Task: estimate the HISS result for Nb$_{Si}$ in B20 nickel monosilicide (space group No. 198) (substitution level 1/16).
Answer: density of states within about 0.4 eV of the Fermi level 0.235 states/eV per atom

Task: estimate the r²SCAN result for Co1 Cu3 Sn6 (space group No. 156).
Answer: density of states within about 0.4 eV of the Fermi level 0.433 states/eV per atom and energy of mixing from Cu2Sn3 and Co2Sn3 in the P63/mmc structure -6.550 meV/atom

Task: estimate the PBEsol result for Cr2 Ga1 Se8 V2 (space group No. 44).
Answer: density of states within about 0.4 eV of the Fermi level 0.442 states/eV per atom, spin polarisation near the Fermi level -35.39 % and largest spin moment on one atom 2.321 μB

Q: What does r2SCAN+SOC give for As1 Au3 Ba2 Sn4 (space group No. 115)?
A: The density of states within about 0.4 eV of the Fermi level is 0.376 states/eV per atom.

Q: What does HSE12s give for Sb substituting for Ge in La3GeSe2 (space group C2/m) (1 in 5)?
A: The density of states within about 0.4 eV of the Fermi level is 0.311 states/eV per atom.

Q: What does r2SCAN+rVV10 give for Co$_{Ir}$ in Ir1 Li1 O6 Sr3 (space group No. 167) (substitution level 1/4) (remark: doubtful: the run may have ended in a false, metastable or unconverged electronic or spin state)?
A: The density of states within about 0.4 eV of the Fermi level is 0.283 states/eV per atom, the spin polarisation near the Fermi level is -94.00 % and the largest spin moment on one atom is 1.165 μB.

Task: estimate the BEEF-vdW result for Y$_{La}$ in La1 N4 Ta2 (space group No. 63) (substitution level 1/6).
Answer: density of states within about 0.4 eV of the Fermi level 0.176 states/eV per atom

Task: estimate the OFR2 result for Co1 Ir2 Ru1 (space group No. 119).
Answer: density of states within about 0.4 eV of the Fermi level 1.251 states/eV per atom

Q: What does OFR2 give for Ga1 Rh1 Sb1 (space group No. 216)?
A: The density of states within about 0.4 eV of the Fermi level is 0.405 states/eV per atom.

Task: estimate the r²SCAN result for Si$_{Ge}$ in Ge1 Mg1 Pd1 Pt1 (space group No. 216) (substitution level 1/8).
Answer: density of states within about 0.4 eV of the Fermi level 0.410 states/eV per atom

Q: What does vdW-DF-cx give for Sn$_{Pt}^{×}$ in Pt1 Sn1 Ta6 (space group No. 200) (calculated in a cell of 32 atoms)?
A: The density of states within about 0.4 eV of the Fermi level is 1.023 states/eV per atom.

Task: estimate the HSE06 result for Ta$_{V}^{×}$ (site 2 of 2) in C3 Hf1 Ta1 V1 (space group No. 156) (calculated in a cell of 48 atoms).
Answer: density of states within about 0.4 eV of the Fermi level 0.247 states/eV per atom

Task: estimate the optB88-vdW result for As4 Hf3 Ni4 (space group No. 1).
Answer: density of states within about 0.4 eV of the Fermi level 0.351 states/eV per atom

Task: estimate the SOGGA result for Hg$_{Ga}$ (site 1 of 3) in Ga5 Zr3 (space group No. 63) (substitution level 1/20).
Answer: density of states within about 0.4 eV of the Fermi level 0.400 states/eV per atom

Task: estimate the r2SCAN+rVV10 result for In$_{Ga}^{×}$ in ordered Hf$_2$In$_{0.5}$Ga$_{0.5}$ (space group No. 124) (calculated in a cell of 24 atoms).
Answer: density of states within about 0.4 eV of the Fermi level 0.910 states/eV per atom

Task: estimate the rVV10 result for tantalum disulphide (TaS$_2$) (space group No. 166).
Answer: density of states within about 0.4 eV of the Fermi level 0.491 states/eV per atom

Task: estimate the PBEsol result for W substituting for Pt (11-fold site) in Pt2Ge (space group P31m) (1 in 18).
Answer: density of states within about 0.4 eV of the Fermi level 0.347 states/eV per atom

Q: What does PBEsol give for Lu substituting for Sc (next to 8 Co) in Sc4RuCo3 (space group P4/mmm) (1 in 16) (remark: doubtful)?
A: The density of states within about 0.4 eV of the Fermi level is 0.618 states/eV per atom.

Task: estimate the LDA result for Mo-site vanadium in Mo1 Ni1 P1 (space group No. 62) (substitution level 1/8).
Answer: density of states within about 0.4 eV of the Fermi level 0.770 states/eV per atom, net spin moment of the cell 0.000 μB and largest spin moment on one atom 0.000 μB

Q: What does r²SCAN give for Sc$_{Hf}$ in C2 Hf1 Ta3 (space group No. 164) (substitution level 1/6)?
A: The density of states within about 0.4 eV of the Fermi level is 0.499 states/eV per atom.

Task: estimate the PBEsol result for UB2C (space group R-3m).
Answer: density of states within about 0.4 eV of the Fermi level 0.950 states/eV per atom, spin polarisation near the Fermi level 29.15 % and largest spin moment on one atom 1.412 μB

Q: What does r2SCAN+SOC give for V$_{Pt}^{×}$ (next to 4 Pt and 8 Rh) in Pt3 Rh2 (space group No. 139) (calculated in a cell of 45 atoms)?
A: The density of states within about 0.4 eV of the Fermi level is 1.419 states/eV per atom.

Task: estimate the r²SCAN result for Fe2 Ga3 Pt1 U3 (space group No. 174) (remark: doubtful: the cell isn't fully relaxed).
Answer: density of states within about 0.4 eV of the Fermi level 1.198 states/eV per atom, spin polarisation near the Fermi level 57.66 %, largest spin moment on one atom 2.279 μB and energy of mixing from UPtGa and UFeGa in the P-62m structure 24.42 meV/atom

Task: estimate the HSE03 result for Pd$_{Zn}^{×}$ in Ir2 Pd1 Sc4 Zn1 (space group No. 166) (calculated in a cell of 32 atoms).
Answer: density of states within about 0.4 eV of the Fermi level 0.420 states/eV per atom